Simulation summary

- gas-phase reaction Si(tBu)F3 → SiHF3 + Me2C=CH2: transition-state theory on ωB97M(2)//PBE0-D3(BJ) (remark: not checked against measurements) base-10 logarithm of the high-pressure limiting rate constant (in s⁻¹) at 200 °C -25.7, base-10 logarithm of the high-pressure limiting rate constant (in s⁻¹) at 300 °C -18.9, base-10 logarithm of the high-pressure limiting rate constant (in s⁻¹) at 400 °C -14.1
- the gas-phase reaction SeH(OEt) → SeH(OH) + C2H4: transition-state theory on ωB97M(2)//PBE0-D3(BJ) (remark: not checked against measurements) base-10 logarithm of the high-pressure limiting rate constant (in s⁻¹) at 200 °C -14.2, base-10 logarithm of the high-pressure limiting rate constant (in s⁻¹) at 300 °C -9.3, base-10 logarithm of the high-pressure limiting rate constant (in s⁻¹) at 400 °C -5.9
- gas-phase reaction Ta(NtBu)H(NEtMe)2 → Ta(NtBu)(NEtMe) + HNEtMe: transition-state theory on r²SCAN-D4//PBE0-D3(BJ) (remark: not checked against measurements; the saddle lies below the separated products) base-10 logarithm of the high-pressure limiting rate constant (in s⁻¹) at 200 °C -18.3, base-10 logarithm of the high-pressure limiting rate constant (in s⁻¹) at 300 °C -11.7, base-10 logarithm of the high-pressure limiting rate constant (in s⁻¹) at 400 °C -7.1
- the gas-phase reaction BMe2(OEt) → BMe2(OH) + C2H4: transition-state theory on CCSD(T)//PBE0-D3(BJ) (remark: not checked against measurements) base-10 logarithm of the high-pressure limiting rate constant (in s⁻¹) at 200 °C -16.6, base-10 logarithm of the high-pressure limiting rate constant (in s⁻¹) at 300 °C -11.3, base-10 logarithm of the high-pressure limiting rate constant (in s⁻¹) at 400 °C -7.5